First-principles data

At the PET-OMAD-S+D3(BJ) (machine-learned potential) level, ZnSbI in Cmcm shows a bulk modulus of 28 GPa.
At the r²SCAN level, YRh2B2C in Fmmm shows a bulk modulus of 214 GPa.
At the r²SCAN level, orthorhombic TaNb₂Ge₆ in C222, #21 shows a bulk modulus of 158 GPa.
According to GFN1-xTB (tight binding), TiMoS4 in P-6m2 (remark: doubtful: it relaxed to a cell whose proportions differ from the given one's by over 8%) has a bulk modulus of 55 GPa.
At the PET-OMAD-S (machine-learned potential) level, tetragonal Ca₃PBr₂Cl in P4/mmm, #123 shows a bulk modulus of 38 GPa.
At the EAM (force field) level, trigonal Fe₃Co₄Pd₃ in P3m1, #156 shows a bulk modulus of 153 GPa.
According to GGA-PBEsol, orthorhombic YScTi₂V₂Ir₄ in C222, #21 (remark: doubtful: it relaxed to a cell whose proportions differ from the given one's by over 8%) has a bulk modulus of 175 GPa.
According to GGA-PBEsol, monoclinic Sc₃GeTe₂ in C2/c, #15 has a bulk modulus of 73 GPa.
At the PET-OMat-S (machine-learned potential) level, hexagonal Ta₂WN₃ in P6̄m2, #187 shows a bulk modulus of 344 GPa.
At the SevenNet-l3i5 (machine-learned potential) level, Zn4Al3 in P63/m shows a bulk modulus of 71 GPa.
At the GGA-PBEsol level, trigonal CoAuCu₄Sn₆ in P3̄m1, #164 shows a bulk modulus of 100 GPa.
According to EAM (force field), rhombohedral Ni₂Cu₄Al in R3m, #160 has a bulk modulus of 98 GPa.